DFT results

- Ir(111), with a quarter layer of O in fcc hollows (2×2), surface Ir atom (bonded to H and 9 Ir; 1.2 Å below the adsorbate-free surface's top heavy atom) beside intact adsorbed AlH3(NMe3), coverage 0.98 per nm²: r2SCAN on r2SCAN+rVV10 geometries (remark: at best metastable, as a reacted form is lower) Bader effective charge of iridium in the ground state -0.04 e, Ir Bader charge (core-hole state, incl. hole charge) -0.20 e